Simulation summary

We ran r2SCAN on orthorhombic distrontium germanide in #62 and found that its average on-site force constant of Sr is 56 N/m and its average on-site force constant of Ge is 59 N/m.

We ran r2SCAN on KGeON in #29 and found that its average on-site force constant of K is 51 N/m, its average on-site force constant of Ge is 496 N/m, its average on-site force constant of O is 198 N/m and its average on-site force constant of N is 346 N/m.

When Ba2LaTaO6 in #14 is calculated with r2SCAN, the average on-site force constant of Ba is 88 N/m, the average on-site force constant of La is 212 N/m, the average on-site force constant of Ta is 431 N/m and the average on-site force constant of O is 149 N/m.

We ran r2SCAN on La2Si2O7 in P1 and found that its average on-site force constant of La is 197 N/m, its average on-site force constant of Si is 710 N/m and its average on-site force constant of O is 275 N/m.